r2SCAN on r2SCAN+rVV10 geometries gives a surface Ta atom (bonded to 5 N, and to 2 C of the adsorbate; 0.6 Å below the adsorbate-free surface's top heavy atom) beside intact adsorbed aniline on clean, distorted cubic TaN(100) surface (areal coverage of 0.65 per square nanometer) (remark: the thin slab distorts; the surface is metastable, as it has a lower form) a Bader charge on Ta in the ground state of 1.84 e and a Bader charge of Ta with the core hole (hole charge included) of 1.35 e.